Calculated properties

PBEsol gives the point defect Cr_Zn (4-fold site) in Mo3Zn2O8 (P6_3mc) (site fraction 1/4) (remark: doubtful: the moment doesn't fit the electron count, so bands are partly filled on this k-mesh) a near-Fermi-level density of states (DOS, window half-width ≈ 0.4 eV) of 0.252 states/eV per atom, a spin polarization near the Fermi level of 31.39 %, a net μ_spin per cell of 2.904 Bohr magnetons and a max. atomic spin moment m_s of 2.038 Bohr magnetons.
PET-MAD-S 1.6 (machine-learned potential) predicts that Bi2PdY6 (P-62m) (remark: without LO-TO splitting) has a highest Γ-point phonon frequency of 165 cm-1.
HISS predicts that SnNi2U2 (P4/mbm) has a magnetization M of 0.84 μB/atom.
r2SCAN predicts that Ni3Pd3Ge2Si(10-10) surface (P-62m) (5.4 Å thin film) has a mean nearest-neighbour (NN) spacing of 2.346 Å, a distance between the top and bottom atomic planes of the slab of 3.868 Å and a shortest interatomic distance d_min of 2.293 Å.
AM05 gives MnK3H5 (I4/mcm) (remark: not the ground state) a computed widest band gap in the vicinity of the Fermi level of 1.489 eV and a computed E_LUMO − E_HOMO of 1.489 eV.
rVV10 predicts that substitutional iridium on the bismuth site (site 2 of 2) in GeBi<sub>4</sub>Te<sub>7</sub> (#164) (1 in 12) has a substitutional energy of 1.07 eV.
PBEsol predicts that the point defect Rb_i× in VLiRb2O4 (Cmc2_1) (32-atom supercell) has a net μ_spin per cell of 1 Bohr magnetons and a max. atomic spin moment m_s of 0.243 Bohr magnetons.
vdW-DF2 gives LaSO (Cmce) (remark: doubtful: it includes the strain energy of another functional's geometry) a formation energy from the elements of -2.93 eV/atom.
LDA gives In5Ir (I4/mcm) a near-Fermi-level density of states (DOS, window half-width ≈ 0.4 eV) of 0.377 states/eV per atom.
HSE03 predicts that R-Nb2O5 has a computed smallest direct gap of 4.279 eV. Experimentally, Nb2O5 (orthorhombic, Pbam) has a band gap of 3.5 eV.
r2SCAN predicts that Co substituting for Cr in L12 CrPd3 (Pm-3m) (1 in 8) (remark: doubtful: it includes the strain energy of another functional's geometry) has a substitutional energy of 0.89 eV.
rVV10 predicts that 4H(b)-TaSe2 has a near-Fermi-level density of states (DOS, window half-width ≈ 0.4 eV) of 0.573 states/eV per atom.
HSE06 gives Hg substituting for Ga in MnGaGe (P4/nmm) (1 in 8) a near-Fermi-level density of states (DOS, window half-width ≈ 0.4 eV) of 0.256 states/eV per atom, a spin polarization near the Fermi level of -0.21 %, a net μ_spin per cell of 29.9 Bohr magnetons and a max. atomic spin moment m_s of 4.035 Bohr magnetons.
r2SCAN gives Ru2Mo (P3m1) a near-Fermi-level density of states (DOS, window half-width ≈ 0.4 eV) of 0.881 states/eV per atom.
PBEsol predicts that the (110) surface of InGeI3 (Cmcm) (8.3 Å film) has a computed smallest direct gap of 1.823 eV.
r2SCAN predicts that BiMgBaH(11-20) surface (P3m1) (7.2 Å thin film) has a CBM depth below vacuum of 2.59 eV.